When ordered YSc0.5Ga0.5N2 (#10) is calculated with PET-MAD-S 1.6 (machine-learned potential), the K_0 is 171 GPa.